Calculated properties

N12 gives Rh$_{7}$Al (space group Fm-3m) a ΔE$_{f}$ of -0.27 eV/atom.

SevenNet-l3i5 (machine-learned potential) gives Zn$_{2}$Al (space group Immm) (remark: doubtful: it relaxed to a cell whose proportions differ from the given one's by over 8%) a ΔE$_{f}$ of 0.00 eV/atom.

r²SCAN gives ScTiPd$_{6}$ (space group P4/mmm) a ΔE$_{f}$ of -0.78 eV/atom.

HSE06 predicts that La$_{6}$Co$_{2}$Ni (space group P-31m) has a ΔE$_{f}$ of 0.02 eV/atom.